Computed values

Task: estimate the r2SCAN on HSE06 geometries result for the sulfur-platinum pair (S_Si–Pt_Si) in diamond cubic Si (charge -1, spin 1/2, about Cs symmetry, nucleus: Si with 4 Si at 2.36 to 2.39 Å, 4.03 Å from the atom with the most spin, mean of 2 alike) (remark: this charge is never the stable one; rough, as it's sensitive to the k-mesh; the isotropic part lacks core polarization).
Answer: ²⁹Si isotropic hf coupling (Axx + Ayy + Azz)/3 -13.6 MHz and anisotropic ²⁹Si hyperfine constant b (A∥ = a + 2b) -2.32 MHz

Q: What does PBEsol on HSE06 geometries give for F on C's site next to vanadium (V, which isn't a vacancy) on Si's site in 4H-SiC (space group P63mc) (4H polytype, charge +1, spin 3/2, on the hexagonal site of C and the quasi-cubic site of Si, about C1 symmetry, nucleus: Si with 4 C at 1.87 to 1.89 Å, 5.31 Å from the atom with the most spin) (remark: this charge is never the stable one; a state with opposed spins is lower; the ground state is unsure; the isotropic part lacks core polarization)?
A: The ²⁹Si isotropic hf coupling (Axx + Ayy + Azz)/3 is -14.5 MHz and the anisotropic ²⁹Si hyperfine constant b (A∥ = a + 2b) is -1.10 MHz.